Computed values

Calculations on a surface Ru atom (bonded to 6 Al and 4 Ru, and to O of the adsorbate; level with the adsorbate-free surface's top heavy atom) beside reacted Si(OEt)4 (split into C6H15O3Si (on Al and Ru) and C2H5O (on Al and Ru)) on bare (110) face of RuAl (adsorbed at an areal density of 1.00/nm²) with RPBE ΔSCF on r²SCAN+rVV10 geometries (remark: its lab check passed, but had no case like this; other products may be lower) yield a XPS chemical shift of Ru 3d5/2 from the substrate component of 0.07 eV.

Calculations on a Ru atom (bonded to 4 O, and to Ru of the surface) of intact adsorbed RuO4 on adsorbate-free Ru(0001) (adsorbed at an areal density of 0.99/nm²) with RPBE ΔSCF on r²SCAN+rVV10 geometries (remark: not checked against measurements; partly dissociated, with a bond stretched by over 18%; at best metastable, as a reacted form is lower; less sure for a transition metal in a compound) yield a shift in Ru 3d5/2 core ionisation energy (binding energy plus adsorbate-free surface work function) relative to ruthenium attached to 4 O in RuO4 gas of -8.82 eV.

Calculations on a Ru atom (in C7H11Ru; bonded to 5 C, and to 2 O of the surface) of the adsorbed product of the step O-H* + Ru(EtCp)(dmpd) → O-Ru(dmpd)* + EtCpH (dmpd = 2,4-dimethylpentadienyl) on (101)-oriented α-cristobalite SiO2 with a single-silanol surface concentration of 4.9 × 10¹⁴ cm⁻² (adsorbed at an areal density of 0.61/nm²) with r²SCAN ΔSCF on r²SCAN+rVV10 geometries (remark: not checked against measurements; the product may have lower forms; less sure for a transition metal in a compound) yield a core-level Ru 3d5/2 binding-energy shift (relative to Ru bonded to 10 C in gaseous Ru(EtCp)(dmpd)) of 0.93 eV, an initial-state part of the Ru 3d5/2 shift (relative to Ru bonded to 10 C in gaseous Ru(EtCp)(dmpd)) of 1.10 eV and a final-state (screening) part of the Ru 3d5/2 shift (relative to Ru bonded to 10 C in gaseous Ru(EtCp)(dmpd)) of -0.17 eV.

Calculations on a Ru atom (in C6H8Ru; bonded to 4 C, and to O and 3 Mo of the surface) of reacted (benzene)(1,3-cyclohexadiene)ruthenium (split into C6H8Ru (on Mo and O) and C6H6 (with no bond to the surface)) on Mo(110) slab with a p(2×1) array of O adatoms in threefold-coordinated hollows (½ monolayer) (adsorbed at an areal density of 0.89/nm²) with PBEsol ΔSCF on r²SCAN+rVV10 geometries (remark: not checked against measurements; other products may be lower; less sure for a transition metal in a compound) yield a core-level Ru 3d5/2 binding-energy shift (relative to Ru bonded to 10 C in gaseous Ru(C6H6)(chd), after adding the adsorbate-free surface's work function) of -0.58 eV.

With HSE06 ΔSCF on r²SCAN+rVV10 geometries, we obtain for a Ru atom (in C5H5Ru; bonded to 5 C, and to 3 O and Hf of the surface) of the adsorbed product of the step O-H* + RuCp2 → O-Ru(C5H5)* + CpH on hydroxylated (-111) surface of monoclinic HfO2 with 2.3 terminal and 2.3 bridging OH groups per nm² (adsorbed at an areal density of 0.76/nm²) (remark: not checked against measurements; the product may have lower forms; less sure for a transition metal in a compound) a core-level Ru 3d5/2 binding-energy shift (relative to Ru bonded to 10 C in gaseous RuCp2) of 0.27 eV.